Simulation summary

When MgZnSSe (space group Cm) is calculated with DFT (PBEsol), the calculated widest gap in the density of states around E_F is 1.839 eV and the calculated energy gap between occupied and unoccupied states is 1.839 eV.

When a neutral Mg vacancy in Mg3RuRh2Sn3 (space group P-62m) (27-atom cell) is calculated with HSE06 hybrid DFT, the D(E) averaged from about 0.4 eV below to about 0.4 eV above E_F is 0.397 states/eV per atom.

We ran r²SCAN+rVV10 on vanadium substituting for niobium (site 1 of 2) in triclinic niobium trisulfide (substitution level 1/8) and found that its ΔE_sub is 0.9 eV.

We ran HISS on a neutral aluminum monovacancy in Sm3AlC (space group Pm-3m, no. 221) (40-atom host supercell) (remark: doubtful) and found that its total spin moment per cell is 122.8 Bohr magnetons.

When neutral copper in an interstitial position in SrVZnF6 (space group P312, no. 149) (relative to the pure elements, supercell of 27 atoms) is calculated with BLYP (remark: doubtful: it includes the strain energy of another functional's geometry), the defect formation enthalpy ΔH_f is 2.8 eV.

We ran r2SCAN meta-GGA on a neutral nitrogen monovacancy (next to 1 Al and 5 Sc) in Sc6AlN7 (space group R-3, no. 148) (relative to the pure elements, supercell of 28 atoms) and found that its defect formation enthalpy ΔH_f is 3.8 eV.

We ran PBEsol+SOC on the (10-11) EuCd2Sb2 surface (space group P-3m1, no. 164) (thickness t = 10.7 Å) and found that its D(E) averaged from about 0.2 eV below to about 0.2 eV above E_F is 0.903 states/eV per atom, its max. atomic spin moment m_s is 6.592 Bohr magnetons and its largest absolute orbital contribution to an atom's magnetic moment is 0.224 Bohr magnetons.

We ran HSE06 hybrid DFT on niobium substituting for tantalum in a sheet of TaMoS2Te2 (substitution level 1/6) (remark: doubtful: the cells may differ in a second way, such as a distortion that only some of them made, so their differences needn't come from the stated change) and found that its D(E) averaged from about 0.4 eV below to about 0.4 eV above E_F is 0.348 states/eV per atom.

When ordered K2CuAs0.5Sb0.5 (space group Amm2, no. 38) is calculated with PBEsol+D3, the calculated energy gap is 1.1 eV.

We ran DFT-LDA on the (110) Y2ZrSb3 surface (space group I4/mmm, no. 139) (thickness t = 12.0 Å) and found that its D(E) averaged from about 0.2 eV below to about 0.2 eV above E_F is 0.344 states/eV per atom.

When ordered Ca3Ga0.5Al0.5 (space group I4/mmm, no. 139) is calculated with DFT (PBEsol) (remark: without LO-TO splitting), the top zone-centre optical mode is 226 cm^-1.

We ran r2SCAN meta-GGA on the (110) Ir3Se2Te4 surface (space group C2/m, no. 12) (thickness t = 11.6 Å) and found that its E_vac − E_F is 5.1 eV.

When Te substituting for Al in chalcopyrite CuAlSe2 (space group I-42d) (1 in 8) is calculated with AM05 (remark: doubtful), the total spin moment per cell is 0.332 Bohr magnetons and the max. atomic spin moment m_s is 0.066 Bohr magnetons.

We ran WC on the (110) La3Pd2Au3 surface (space group Cmcm, no. 63) (thickness t = 7.7 Å) and found that its E_vac − E_F is 2.6 eV.

We ran DFT (PBEsol) on a thin film exposing the (10-10) face of Hf2AlB6 (approximately 9 Å in thickness, {11-20}-oriented in the parent hexagonal frame, titanium in place of the outermost hafnium) and found that its E_vac − E_F is 4.7 eV.

When Co2Ni3Cu (space group P-3m1, no. 164) is calculated with DFT (PBEsol), the average volume per atom is 11 Å^3/atom.

We ran DFT (PBEsol) on the (001) surface of Ti8Nb (space group I4/mmm) (4.0 Å film) and found that its surface energy is 1.7 J/m².

We ran SOGGA11 on MgAgP (space group F-43m, no. 216) and found that its calculated energy gap between occupied and unoccupied states is 0.000 eV.

We ran r2SCAN meta-GGA on the (110) Zr3Ga5 surface (space group Cmcm, no. 63) (thickness t = 11.0 Å) and found that its D(E) averaged from about 0.2 eV below to about 0.2 eV above E_F is 0.560 states/eV per atom.

When the (10-11) MgFe6Ge4 surface (space group R-3m, no. 166) (thickness t = 4.2 Å) is calculated with DFT (PBEsol), the magnetization M is 1.0 μB per atom.

We ran BLYP on the (110) surface of MgAg2TeSe4 (space group Imma) (13.9 Å film) (remark: doubtful: it includes the strain energy of another functional's geometry) and found that its surface energy is 0.0 J/m².

We ran HSE06 hybrid DFT on the (001) surface of In2ZrCl6 (space group C2/m) (17.2 Å film) and found that its CBM depth below vacuum is 3.8 eV.

When HfSnS3Se (space group Imm2) is calculated with HSE12s, the calculated energy gap is 1.0 eV.

We ran r²SCAN+D3(BJ) on P substituting for O (site 1 of 2) in Al2O3 (space group Pbcn) (1 in 24) and found that its total spin moment per cell is 1 Bohr magnetons and its max. atomic spin moment m_s is 0.371 Bohr magnetons.

We ran HSE06 hybrid DFT on the (110) CaLaPdAu surface (space group F-43m, no. 216) (thickness t = 12.7 Å) and found that its calculated energy gap is 0.0 eV.

When a nanosheet of InAlS3 (space group C2/m, no. 12) (number of layers: 2) is calculated with r²SCAN+D3(BJ), the CBM depth below vacuum is 5.1 eV.

When tellurium substituting for chlorine (site 1 of 2) in FrAuCl3 (space group I4/mmm, no. 139) (substitution level 1/24) is calculated with M08-HX, the total spin moment per cell is 1 Bohr magnetons and the max. atomic spin moment m_s is 0.601 Bohr magnetons.

When Ca2MgNi2 (space group Immm, no. 71) is calculated with PET-OMat-S (machine-learned potential) (remark: without LO-TO splitting), the top zone-centre optical mode is 255 cm^-1.

When the (110) surface of CrNi5 (space group P4/mmm) (8.6 Å film) is calculated with MEAM (force field), the surface energy is 1.9 J/m².

We ran DD-RSH-CAM on nickel substituting for zinc in wurtzite zinc sulfide (space group P63mc, no. 186) (substitution level 1/18) (remark: doubtful) and found that its calculated widest gap in the density of states around E_F is 3.136 eV and its calculated energy gap between occupied and unoccupied states is 3.136 eV. As measured, undoped ZnS (2H, P63mc) has a band gap of 3.91 eV (2 K, gap at Gamma).

When MgPt2Al (space group P4/mmm, no. 123) is calculated with HSE12s+SOC, the D(E) averaged from about 0.2 eV below to about 0.2 eV above E_F is 0.228 states/eV per atom and the mean magnitude of the group velocity on the Fermi surface is 8.339 10⁵ m/s.

We ran optB88-vdW on Ta2TeSe2 (space group Pm) (remark: doubtful: it includes the strain energy of another functional's geometry) and found that its ΔH_mix relative to Ta2Se3 (P21/m) and Ta2Te3 (P21/m) is 12.06 meV/atom.